Calculated properties

Crystal; Case; Theory; Remark; Result
InGaZnO4 (amorphous, quench rate = 270 K/ps); defect-free; HSE06 ΔSCF on r2SCAN geometries; "such values missed their lab check; a learned potential made the glass"; "change in the mean binding-energy difference O 1s less In 3d (relative to crystalline In2O3, highest of 8 quenched samples) 0.16 eV; 1-sigma scatter of the change in the average XPS binding energy difference O 1s − In 3d (8 quenched samples) 0.07 eV; change in the mean binding-energy difference O 1s less Zn 2p (relative to crystalline ZnO, mean over 8 quenched samples) -0.35 eV; change in the mean binding-energy difference O 1s less Zn 2p (relative to crystalline ZnO, lowest of 8 quenched samples) -0.57 eV; change in the mean binding-energy difference O 1s less Zn 2p (relative to crystalline ZnO, highest of 8 quenched samples) -0.26 eV; 1-sigma scatter of the change in the average XPS binding energy difference O 1s − Zn 2p (8 quenched samples) 0.1 eV"
amorphous In-Ga-Zn-O (In:Ga:Zn = 1:3:2); defect-free; HSE06 ΔSCF on r2SCAN geometries; "such values missed their lab check; a learned potential made the glass"; "change in the mean binding-energy difference O 1s less In 3d (relative to crystalline In2O3, highest of 6 quenched samples) 0.41 eV; 1-sigma scatter of the change in the average XPS binding energy difference O 1s − In 3d (6 quenched samples) 0.13 eV; change in the mean binding-energy difference O 1s less Zn 2p (relative to crystalline ZnO, mean over 6 quenched samples) -0.20 eV; change in the mean binding-energy difference O 1s less Zn 2p (relative to crystalline ZnO, lowest of 6 quenched samples) -0.31 eV; change in the mean binding-energy difference O 1s less Zn 2p (relative to crystalline ZnO, highest of 6 quenched samples) -0.09 eV; 1-sigma scatter of the change in the average XPS binding energy difference O 1s − Zn 2p (6 quenched samples) 0.08 eV"